Simulation summary

compound; space group; functional; result
CuSnAsSb; R3m, #160; DFT-PBEsol; mean atomic volume 25.6 Å3/atom
Ti5Fe; P4/mmm, #123; PET-OMat-S (machine-learned potential); "arithmetic mean of the Voigt and Reuss shear moduli 48.69 GPa; Young's modulus E in the Hill approximation 128.4 GPa; elastic modulus C11 215.8 GPa; elastic modulus C12 65.59 GPa; elastic modulus C13 82.80 GPa; elastic modulus C33 169.5 GPa"